DFT results

Within MACE-MPA-0 (machine-learned potential), Fe4Ni2InGa (#115) (remark: without LO-TO splitting) is found to have a highest zone-center phonon of 252 cm⁻¹.
Within MACE-MPA-0 (machine-learned potential), Co2In (#12) (remark: without LO-TO splitting) is found to have a highest zone-center phonon of 188 cm⁻¹.
FeRh2Al3 (#123) was studied in PBEsol (remark: without LO-TO splitting), where its highest zone-center phonon equals 396 cm⁻¹.
Within MACE-MPA-0 (machine-learned potential), Ba2Mo2PO5 (#123) (remark: without LO-TO splitting) is found to have a highest zone-center phonon of 378 cm⁻¹.
Within HSE06, UV2 (#227) (remark: without LO-TO splitting) is found to have a highest zone-center phonon of 321 cm⁻¹.
Within EAM (force field), Cu8Al (#12) (remark: without LO-TO splitting) is found to have a highest zone-center phonon of 280 cm⁻¹.
rock-salt YN (Fm-3m) (-0.8% biaxial strain in the (110) plane) was studied in PBEsol (remark: without LO-TO splitting), where its highest zone-center phonon equals 219 cm⁻¹.
LaNbP2 (#166) was studied in PET-MAD-S 1.6 (machine-learned potential) (remark: without LO-TO splitting), where its highest zone-center phonon equals 336 cm⁻¹.
Within EAM (force field), WCo5PtAl (#38) (remark: without LO-TO splitting) is found to have a highest zone-center phonon of 330 cm⁻¹.
Within EAM (force field), CoPtPdNi5 (#123) (remark: without LO-TO splitting) is found to have a highest zone-center phonon of 294 cm⁻¹.
HfZr3Si2Ge2 (#6) was studied in PET-MAD-S 1.6 (machine-learned potential) (remark: without LO-TO splitting), where its highest zone-center phonon equals 379 cm⁻¹.
Within PET-OMAD-S (machine-learned potential), Ag2TiSSe2 (#36) (remark: without LO-TO splitting) is found to have a highest zone-center phonon of 389 cm⁻¹.